Task: estimate the DFT (r2SCAN) result for Sc6Ni2Ru (space group Immm).
Answer: minimum Ni–Ni interatomic distance 2.19 Å, shortest Sc–Ni bond length 2.52 Å and shortest Sc–Ru bond length 2.64 Å

Task: estimate the DFT (r2SCAN) result for Al2Co7Y3 (space group R-3m, rhombohedral).
Answer: density of electronic states at ε_F 0.62 per eV per atom

Q: What does r2SCAN+rVV10 give for AuAgY2S4 (space group P-6m2, hexagonal)?
A: The atomic volume is 26.4 Å^3/atom.

Q: What does r2SCAN+rVV10 give for RbAs2S4 (space group P-1, triclinic)?
A: The dE_g/dP is -274 meV/GPa, the calculated slope of E_g versus the natural logarithm of volume is 3.76 eV, the calculated direct-gap volume deformation potential a_V is 1.63 eV and the bulk modulus under hydrostatic loading is 13.7 GPa.